vdW-DF-cx gives MgNb₂B₆ (#191) (remark: doubtful: it includes the strain energy of another functional's geometry) an enthalpy of formation of -0.65 eV/atom.

HSE06 gives Ca₂Si₃O₈ (#12) an enthalpy of formation of -2.96 eV/atom.

r2SCAN+D3(BJ) gives Hf₃VS₂Se₆ (#156) an enthalpy of formation of -1.41 eV/atom.

PBEsol gives Co₅Si (#65) an enthalpy of formation of -0.21 eV/atom.